Simulation summary

Compound	Case	Functional	Remark	Nuclear quadrupole coupling constant C_Q of ⁶⁷Zn [MHz]
non-crystalline InGaZnO4	Zn atom (bonded to 4 O; 3.78 Å from the defect) at an O vacancy (charge 0; the missing O was bonded to 1 Ga and 3 Zn; nearest metals Zn at 1.7 Å, Zn at 1.8 Å, Ga at 1.8 Å, Zn at 2.6 Å and In at 3.4 Å)	HSE06 on r2SCAN geometries	such values missed their lab check; a learned potential made the glass	27.6